Computed values

[r2SCAN with HSE06 band edges] double perovskite La₂MgTiO₆, Al on the Ti site (AlTi), Δμ at the growth limit of lowest defect ΔHf: formation energy with Fermi level in mid gap = -0.22 eV
[HSE06 with spin–orbit coupling] rhombohedral Lu₂O₃ [R3̄c, rhombohedral], hole carriers: highest power factor over relaxation time (300 K) = 33 ×10¹⁰ W/(m K² s), highest power factor over relaxation time (600 K) = 38 ×10¹⁰ W/(m K² s), highest power factor over relaxation time (900 K) = 37 ×10¹⁰ W/(m K² s)
[r2SCAN with HSE06 band edges] monoclinic LuNbO₄ [P2/c, monoclinic], interstitial Nb (Nbᵢ), Δμ at the growth limit of lowest defect ΔHf: formation energy with Fermi level at valence band top (charge -1) = 7.45 eV
[r2SCAN] orthorhombic Ba₆Si₂Sb [Immm, orthorhombic], 121Sb Mössbauer spectrum: mean isomer shift against InSb = 0.85 mm/s